Calculated properties

[HSE06 on r2SCAN geometries] low-density amorphous structure of InGaZnO4 at 5.24 grams per cubic centimetre, Zn atom (neighbours O at 1.91, 2.00 and 2.14 Å; H at 1.81 Å; nearest metal Ga at 2.83 Å; 1.81 Å from the defect) at an O vacancy holding one H (charge +1; as H on metal; the missing O was bonded to 1 In, 1 Ga and 1 Zn; nearest metals Zn at 1.9 Å, In at 2.2 Å, Zn at 2.7 Å, Ga at 2.9 Å and In at 3.2 Å) (remark: such values missed their lab check; a learned potential made the glass): quadrupole coupling C_Q of ⁶⁷Zn = -22.8 MHz, field-gradient asymmetry η = 0.73